Calculated properties

a pair of neutral Cu and W atoms in vacuum (ΔE = E_pair − ΣE_atom, lowest electronic state identified) was studied in scalar-relativistic Hartree-Fock (remark: not checked against measurements; lacks spin-orbit coupling, which matters here), where its interaction energy (1 Å apart) equals 149.3 eV, its interaction energy (1.1 Å apart) equals 92.93 eV, its interaction energy (1.2 Å apart) equals 58.95 eV, its interaction energy (1.3 Å apart) equals 38.18 eV, its interaction energy (1.4 Å apart) equals 25.30 eV and its interaction energy (1.5 Å apart) equals 17.16 eV.
the reaction acac* → CH3C(O)CHC(CH2)O* + H* on Si-terminated MnP-type RhSi(011) (axes b < a < c) (acac: acetylacetonate) was studied in rev-vdW-DF2 (remark: not checked against measurements), where its reaction energy (each species adsorbed separately) equals -0.22 eV.
Within r²SCAN+rVV10, the reaction NH2* → NH* + H* (decomposition of an adsorbed fragment; the group's H moves to a surface N atom that is three or more bonds from its site, and its N atom bonds to a surface Al atom that is two bonds from its site) at two bonded surface atoms (Al-NH2 and N-H) on otherwise clean AlN(10-10) surface (1.23 nm² slab cell) (remark: this method missed its lab check on barriers) is found to have an activation barrier (from an intermediate) of 1.55 eV and a reverse barrier of 0.84 eV.
the reaction H2* → 2 H* on Si-terminated ZrSi2(021) (axes c < a < b) was studied in r²SCAN+rVV10//rev-vdW-DF2 (remark: the same calculation in rev-vdW-DF2 missed its lab check), where its activation barrier from the adsorbed reactant equals 0.31 eV and its energy of the transition state relative to the gas-phase reactant equals 0.14 eV.
gaseous Ta(OH)4 (name: tetrahydroxotantalum) was studied in ωB97M-V without VV10//ωB97X-D3(BJ) (remark: not checked against measurements), where its mean static electronic polarizability equals 9.31 Å³.
Within HSE06 ΔSCF on r²SCAN+rVV10 geometries, an F atom (bonded to Si; F-Si 1.66 Å) of intact adsorbed SiF4 on amorphous InGaZnO4 with 6.9 OH per nm² (coverage 0.86 per nm²) (remark: its lab check passed, but had no case like this; one small patch, and a learned potential made the glass; the surface is metastable, as it has a lower form; a bond of the surface opens) is found to have a core-level F 1s binding energy (from the vacuum level of the adsorbate-free surface, calibrated to one measured line) of 691.52 eV.
α-PbO2-type TiO2 with 2 Ge for Ti in 8 formula units (one quasi-random cell, stress-free) was studied in DFT-LDA (remark: the same calculation in r2SCAN+rVV10 missed its lab check; these methods wrongly put other TiO2 phases below rutile; the α-PbO2-type cell's phonons weren't tested), where its energy relative to the rutile phase equals -41.0 meV per formula unit.
Within rev-vdW-DF2, an ordered monolayer of the phosphonic acid C7H9O3P (R-PO(OH)2 → RPO3H* + H*, R = benzyl, H* on a surface anion) on bare wurtzite ZnO(10-10) (3.98 molecules per nm², 2 per cell) (remark: this kind of calculation missed its lab check; protons moved, so the layer isn't quite the equation's product) is found to have a monolayer thickness (from the uncoated surface's top atom to the molecules', not counting H) of 7.2 Å.
The O–N complex (O_{N}–N_{O}) in Si2N2O (disilicon dinitride oxide) (space group Cmc21) (net charge 0 e) was studied in r2SCAN meta-GGA (remark: such values missed their lab check), where its initial-state N 1s binding-energy shift from the perfect crystal (one atom 3.2 Å from the defect's centre) equals -0.48 eV, its initial-state N 1s binding-energy shift from the perfect crystal (one atom 3.5 Å from the defect's centre) equals 0.29 eV, its initial-state N 1s binding-energy shift from the perfect crystal (one atom 3.7 Å from the defect's centre) equals 0.27 eV, its initial-state O 1s binding-energy shift from the perfect crystal (one atom 3.9 Å from the defect's centre) equals 0.42 eV, its initial-state N 1s binding-energy shift from the perfect crystal (one atom 3.9 Å from the defect's centre) equals 0.37 eV and its initial-state N 1s binding-energy shift from the perfect crystal (one atom 4.1 Å from the defect's centre) equals -0.42 eV.
Si2H6 adsorbed on the amorphous SiO2 surface carrying 4.1 OH per square nanometre (non-dissociative adsorption, θ = 0.69 nm⁻²) was studied in r²SCAN+rVV10 (remark: one small patch, and a learned potential made the glass; the surface is metastable, as it has a lower form), where its deformation energy of the surface equals 0.01 eV, its deformation energy of the adsorbate equals 0.02 eV, its interaction energy of the deformed adsorbate and surface equals -0.54 eV and its nonlocal dispersion term of the adsorption energy equals -0.30 eV.
Within HSE06 on r²SCAN geometries, GaAs:Te (F-43m, N_Te = 8.1×10²⁰ cm⁻³, 3.7% of As sites) (periodic dopants in charge state q = 0, undoped lattice parameters from r2SCAN, w/o SOC) (remark: this method missed its lab check) is found to have a theoretical change in the band gap (undoped host with as many electrons in jellium) of -0.040 eV.
Within PBE0-D3(BJ)//ωB97X-D3(BJ), the gas-phase dissociative electron attachment e⁻ + SbFCl → SbF⁻ + Cl (remark: not checked against measurements) is found to have a thermochemical threshold energy at 0 K of 2.09 eV.
Within r²SCAN-D4//ωB97X-D3(BJ), the gas-phase dissociative ionization e⁻ + TiCl3(OEt) → TiCl3⁺ + OEt + 2 e⁻ (remark: not checked against measurements; a structure keeps a stray imaginary mode) is found to have a thermochemical threshold energy at 0 K of 12.84 eV.
Within optB88-vdW//rev-vdW-DF2, the reaction Mo(cyclo[CCHCHCHCH])* → Mo* + cyclo[CCHCHCHCH]* on Si-terminated tetragonal MoSi2(112) (remark: this method puts whole depositions too far uphill) is found to have a reaction energy (each species adsorbed separately) of 2.04 eV.
Within ωB97M-V//ωB97X-D3(BJ), gaseous TaCl5(OH2) (name: aquapentachlorotantalum) is found to have a Ta 5d share of the extra electron's orbital in the relaxed anion of 68 %, a Cl 3p share of the extra electron's orbital in the relaxed anion of 24 %, a share of the extra electron's orbital in the relaxed anion that lies outside the free atoms' occupied shells of 7 % and a root-mean-square radius of the extra electron's orbital in the relaxed anion of 1.7 Å.
Within GGA-PBEsol, boron atoms randomly occupying silicon lattice sites in WSi2 (tungsten silicide) (space group I4/mmm) (3.2 defects per 100 lattice sites, i.e. 5% of the Si sublattice) is found to have a density of 10.0 g/cm³ and a volume change from the perfect crystal with as many sites (uncertain by 0.5 points or more) of -1.3 %.